Computed values

Pd6Ag3Te (P21/m), interstitial Se
functional: DFT (r2SCAN)
relaxation volume of one Se interstitial: 29.5 Å3
net cell magnetic moment change ΔM for one added Se atom: 0.00 μ_B

ordered Hf₀.₈Ti₀.₂N (R3̄m), Se interstitial
functional: DFT (r2SCAN)
relaxation volume of one Se interstitial: 29.6 Å3
net cell magnetic moment change ΔM for one added Se atom: 0.00 μ_B

VMoC (P3m1), Se interstitial
functional: DFT (r2SCAN)
relaxation volume of one Se interstitial: 17.1 Å3
net cell magnetic moment change ΔM for one added Se atom: 0.00 μ_B

nickel digermanide (NiGe₂) (Cmce), Se interstitial
functional: DFT (r2SCAN)
remark: with one Ge atom pushed out of its site
relaxation volume of one Se interstitial: 37.5 Å3